DFT-r2SCAN gives F trapped at a vacancy of Al in ruthenium aluminide (Pm-3m) (F coordination: 2 Al + 2 Ru, one Ru atom shifted from Ru site to Al site) a nearest F–Al separation of 1.94 Å, a nearest F–Ru separation of 2.47 Å and a F offset from the closest perfect-lattice Ru position (a vacancy) of 0.97 Å. RPBE on r2SCAN+rVV10 geometries gives a shorted capacitor of polar (Pca21) HfO2 (001) between O-ended IrO2(100) electrodes (8 cation planes thick, rutile IrO2 strained to fit the film, abrupt single-domain model, polarization counted from cubic fluorite) (remark: not checked against measurements; the electrode is strained by up to 5.1%; the film became distorted at an interface) an internal electric field along the film normal (positive along the polarization) of -10.1 MV/cm. HSE06+D3(BJ)//r2SCAN+rVV10 predicts that a 6-atom Au cluster on the bare α-Al2O3(0001) surface (prior to any reaction with the substrate) (remark: the same calculation in r2SCAN+rVV10 missed its lab check; the flat form isn't level) has an energy of the heaped or upright form less the flat-lying form of 0.66 eV. rev-vdW-DF2 gives tin adatom on free-standing monolayer hexagonal BN a lowest-energy charge state for a mid-gap Fermi level of 0.00 e. r2SCAN+rVV10 predicts that the reaction Co(CO)4* → Co(CO)4(g) at the added Co atom (originally bonded to 3 Co) on Co(0001) (one adatom) (1.31 nm² supercell) (remark: not checked against measurements; a state may be metastable) has an etch product desorption energy of 3.78 eV. a collision-limit estimate on ωB97M(2)//PBE0-D3(BJ) predicts that the gas-phase reaction NbF4(hmds) → NbF4 + hmds (hmds: bis(trimethylsilyl)amido) (remark: not checked against measurements) has a common logarithm of an upper bound on the high-pressure-limit rate constant in s⁻¹ at 200 °C of -21.5, a common logarithm of an upper bound on the high-pressure-limit rate constant in s⁻¹ at 300 °C of -14.0 and a common logarithm of an upper bound on the high-pressure-limit rate constant in s⁻¹ at 400 °C of -8.8. DFT-r2SCAN predicts that the O atom (of those within 4 Å) whose 1s level changes most at an O vacancy holding two H (charge 0) in amorphous In-Zn oxide (In:Zn = 1:3) (remark: such values missed their lab check; a learned potential made the glass; some sites include a lasting rearrangement of the glass) has a mean absolute nuclear quadrupole coupling constant C_Q of oxygen-17 across 4 sites of 4.30 MHz, a lowest absolute value of C_Q(¹⁷O) across 4 sites of 3.39 MHz, a max abs(C_Q) of ¹⁷O over 4 sites of 5.01 MHz and a ¹⁷O NQCC (C_Q) magnitude scatter (1σ, N = 4 sites) of 0.74 MHz. HSE06-D3(BJ)//r2SCAN+rVV10 predicts that the reaction N-H* + Hf(NMe2)4 → N-Hf(NMe2)3* + HNMe2 (Hf(NMe2)4 = tetrakis(dimethylamido)hafnium) at a full inhibitor layer of butylamine (bound by BuNH2 → C4H11N*; 1.7 per nm²), less one molecule per cell, on amorphous Si3N4 with 4.3 NH2 and 4.3 NH per nm² (1.16 nm² cell) (remark: not checked against measurements; its edge-sharing tetrahedra may be unusually reactive; one patch of a glass that a learned potential made; the slab has a lower form) has an apparent barrier (transition state vs. separated reactants) of -1.15 eV, an energy barrier with respect to the adsorbed state of 0.38 eV, a change in transition-state energy due to the inhibitor (inhibited − uninhibited, most favorable site on each) of -0.22 eV, a ΔE_rxn (separated reactants → adsorbed products) of -1.22 eV and an overall energy change of reaction from isolated reactants to isolated products of -1.50 eV.